| formula | system | method | remark | IR intensity per cell from the dynamic dipole normal to the surface [km/mol] |
|---|---|---|---|---|
| hydroxylated (101) face of α-cristobalite SiO<sub>2</sub> with 4.9 OH nm⁻² present as single silanols | band of the O-H stretch of hydrogen-bonded OH bonded to Ta (one mode per cell) at the reacting site after the step Ta-O-H* + HfCl4 → Ta-O-HfCl3* + HCl (earlier: TaCl5 binds at O-H and loses Cl as HCl, then H2O replaces the grafted group's Cl with OH, releasing HCl (four times)), 1.6 nm² per periodic cell | PBEsol | not checked against measurements; the product may have lower forms | 160 |